Calculated properties

* bare Ir(111) surface, ordered monolayer of the alcohol C4H10O (R-OH → RO* + ½ H2, R = butyl), 5.24 molecules per square nanometre, with 1 in the computational cell: rev-vdW-DF2 n(gauche) for the tail bonds 0 per cell, mean number of adsorbate–substrate bonds 1 per molecule, bond length between the molecule's anchoring O atom and the substrate Ir 2.01 Å